Calculated properties

Task: estimate the harmonic transition-state theory on optB88-vdW//rev-vdW-DF2 result for (CH3)2NNH2* → N(CH3)2* + NH2* over Ru(0001) precovered with acetylacetonate at 2.5 nm⁻² (1.59 nm² cell, acac: acetylacetonate) (remark: the same calculation in rev-vdW-DF2 missed its lab check on clean surfaces' barriers; may be too fast, as any rise to the separated fragments isn't counted).
Answer: log10(k1/s⁻¹), forward step, T = 200 °C 10.0, log10(k1/s⁻¹), forward step, T = 300 °C 10.6 and log10(k1/s⁻¹), forward step, T = 400 °C 11.0

Task: estimate the harmonic transition-state theory on RPBE//rev-vdW-DF2 result for the splitting of surface-bound HCOOH into surface-bound CHOH and O on the iridium (211) surface already carrying 1.6 cyclopentadienyl ligands per square nanometer (1.82 nm² surface supercell).
Answer: log10(k1/s⁻¹), forward step, T = 200 °C 5.6, log10(k1/s⁻¹), forward step, T = 300 °C 6.8, log10(k1/s⁻¹), forward step, T = 400 °C 7.6 and log₁₀(k_−1/s⁻¹), reverse step, per site with θ = 1 for each reacting adsorbate, T = 300 °C 1.9

Q: What does harmonic transition-state theory on RPBE//rev-vdW-DF2 give for HfH(NH2)Cl(ads) → HfH(NH2)(ads) + Cl(ads) on HfN(100) with mixed Hf/N termination?
A: The log10(k1/s⁻¹), forward step, T = 200 °C is 5.0, the log10(k1/s⁻¹), forward step, T = 300 °C is 6.4, the log10(k1/s⁻¹), forward step, T = 400 °C is 7.3 and the log₁₀(k_−1/s⁻¹), reverse step, per site with θ = 1 for each reacting adsorbate, T = 300 °C is 7.8.

Task: estimate the harmonic transition-state theory on optB88-vdW//rev-vdW-DF2 result for the reaction SiF2CH3* → SiFCH3* + F* on Co/Si-terminated CoSi2(110) (remark: the same calculation in rev-vdW-DF2 missed its lab check on barriers).
Answer: log10(k1/s⁻¹), forward step, T = 200 °C 8.2, log10(k1/s⁻¹), forward step, T = 300 °C 9.0, log10(k1/s⁻¹), forward step, T = 400 °C 9.6 and log₁₀(k_−1/s⁻¹), reverse step, per site with θ = 1 for each reacting adsorbate, T = 300 °C 11.2

Task: estimate the harmonic transition-state theory on rev-vdW-DF2 result for *Al(CH3)2ClI + *Cu → *Al(CH3)ClI + *Cu(CH3) on CuAl2(101) (θ phase, Al/Cu-terminated) (remark: this method missed its lab check on barriers).
Answer: log10 of the forward reaction rate per site in s⁻¹ at unit coverages and 200 °C -0.8, log10 of the forward reaction rate per site in s⁻¹ at unit coverages and 300 °C 1.4, log10 of the forward reaction rate per site in s⁻¹ at unit coverages and 400 °C 3.0 and log₁₀(k_−1/s⁻¹), reverse step, per site with θ = 1 for each reacting adsorbate, T = 300 °C 0.7

Q: What does harmonic transition-state theory on rev-vdW-DF2 give for the reaction MoOF4* + Si* → MoOF3* + SiF* on Mo(110) precovered with 10.7 Si per nm² (1.12 nm² cell) (remark: this method missed its lab check on clean surfaces' barriers; an adsorbed state may be short-lived; a lower path, on which other bonds change too, may exist; the barrier may be too low, as DFT didn't follow the whole path; DFT didn't follow the whole path; may be too fast, as any rise to the separated fragments isn't counted)?
A: The log10 of the forward reaction rate per site in s⁻¹ at unit coverages and 200 °C is 6.6, the log10 of the forward reaction rate per site in s⁻¹ at unit coverages and 300 °C is 7.6 and the log10 of the forward reaction rate per site in s⁻¹ at unit coverages and 400 °C is 8.3.

Q: What does harmonic transition-state theory on rev-vdW-DF2 give for RhCl(PF3)2(ads) → Rh(PF3)2(ads) + Cl(ads) on Rh(211) at an Al precoverage of 5.6 nm⁻² (1.78 nm² surface supercell) (remark: this method missed its lab check on clean surfaces' barriers; an adsorbed state may be short-lived; it may split as it lands; may be too fast, as any rise to the separated fragments isn't counted)?
A: The log10(k1/s⁻¹), forward step, T = 200 °C is 12.2, the log10(k1/s⁻¹), forward step, T = 300 °C is 12.2 and the log10(k1/s⁻¹), forward step, T = 400 °C is 12.3.

Q: What does harmonic transition-state theory on rev-vdW-DF2 give for the reaction Ti(CH3)Cl3* → Ti(CH3)Cl2* + Cl* on N/Ti-terminated TiN(100) (remark: this method missed its lab check on barriers)?
A: The log10(k1/s⁻¹), forward step, T = 200 °C is 2.1, the log10(k1/s⁻¹), forward step, T = 300 °C is 4.1, the log10(k1/s⁻¹), forward step, T = 400 °C is 5.5, the log₁₀(k_−1/s⁻¹), reverse step, per site with θ = 1 for each reacting adsorbate, T = 300 °C is 10.3 and the log10 of the reactive sticking coefficient at 300 °C is 0.0.

Task: estimate the harmonic transition-state theory on r²SCAN+rVV10//rev-vdW-DF2 result for the reaction Al(CH3CH(CH2)CH3)3* → Al(CH3CH(CH2)CH3)2* + CH3CH(CH2)CH3* on Al/Ni-terminated NiAl(110) precovered with 1.8 CH3CH(CH2)CH3 per nm² (1.64 nm² surface supercell) (remark: the same calculation in rev-vdW-DF2 missed its lab check on clean surfaces' barriers; an adsorbed state may be short-lived; may be too fast, as any rise to the separated fragments isn't counted).
Answer: log10(k1/s⁻¹), forward step, T = 200 °C 12.0, log10(k1/s⁻¹), forward step, T = 300 °C 12.1 and log10(k1/s⁻¹), forward step, T = 400 °C 12.2

Task: estimate the harmonic transition-state theory on r²SCAN+rVV10//rev-vdW-DF2 result for the reaction Al(N(CH3)2)(Me-amd)* → Al(N(CH3)2)* + Me-amd* on Al/Cu-terminated η2-CuAl(001) (axes b < c < a) (Me-amd: N,N'-dimethylacetamidinate) (remark: the same calculation in rev-vdW-DF2 missed its lab check on barriers; the saddle has no imaginary mode on a rigid slab; DFT didn't follow the whole path).
Answer: log10(k1/s⁻¹), forward step, T = 200 °C 0.5, log10(k1/s⁻¹), forward step, T = 300 °C 2.5, log10(k1/s⁻¹), forward step, T = 400 °C 3.9 and log₁₀(k_−1/s⁻¹), reverse step, per site with θ = 1 for each reacting adsorbate, T = 300 °C 0.4

Task: estimate the harmonic transition-state theory on rev-vdW-DF2 result for the reaction iPr-amd* → CH3CH(CH3)NCCH3* + CH3CH(CH3)N* on Ni/Si-terminated NiSi(010) (axes b < a < c) (iPr-amd: N,N'-diisopropylacetamidinate) (remark: this method missed its lab check on barriers).
Answer: log10(k1/s⁻¹), forward step, T = 200 °C 4.7, log10(k1/s⁻¹), forward step, T = 300 °C 6.1, log10(k1/s⁻¹), forward step, T = 400 °C 7.1 and log₁₀(k_−1/s⁻¹), reverse step, per site with θ = 1 for each reacting adsorbate, T = 300 °C -2.0

Q: What does harmonic transition-state theory on optB88-vdW//rev-vdW-DF2 give for the Si3H8* → SiH3SiH2SiH2* + H* step on CsCl-type RuSi(110) with Ru/Si termination and a CO precoverage of 6.2 nm⁻² (0.97 nm² surface supercell) (remark: the same calculation in rev-vdW-DF2 missed its lab check on clean surfaces' barriers; it may split as it lands)?
A: The log10(k1/s⁻¹), forward step, T = 200 °C is 6.8, the log10(k1/s⁻¹), forward step, T = 300 °C is 7.8 and the log10(k1/s⁻¹), forward step, T = 400 °C is 8.6.

Q: What does harmonic transition-state theory on r²SCAN+rVV10//rev-vdW-DF2 give for the reaction Ti(cyclo[CCHCHCHCH])* → Ti* + cyclo[CCHCHCHCH]* on Si/Ti-terminated C54-TiSi2(131) (axes a < b < c) (remark: the same calculation in rev-vdW-DF2 missed its lab check on barriers; DFT didn't follow the whole path)?
A: The log10(k1/s⁻¹), forward step, T = 200 °C is -6.0, the log10(k1/s⁻¹), forward step, T = 300 °C is -2.6, the log10(k1/s⁻¹), forward step, T = 400 °C is -0.2 and the log₁₀(k_−1/s⁻¹), reverse step, per site with θ = 1 for each reacting adsorbate, T = 300 °C is 2.3.

Task: estimate the harmonic transition-state theory on r²SCAN+rVV10//rev-vdW-DF2 result for the AlH(CH3)2* → Al(CH3)2* + H* step on RuAl(100) with Al termination and 3.1 Cp per nm² preadsorbed (1.61 nm² surface supercell) (remark: the same calculation in rev-vdW-DF2 missed its lab check on clean surfaces' barriers; an adsorbed state may be short-lived).
Answer: log10(k1/s⁻¹), forward step, T = 200 °C 3.2, log10(k1/s⁻¹), forward step, T = 300 °C 4.7, log10(k1/s⁻¹), forward step, T = 400 °C 5.8 and log₁₀(k_−1/s⁻¹), reverse step, per site with θ = 1 for each reacting adsorbate, T = 300 °C 4.0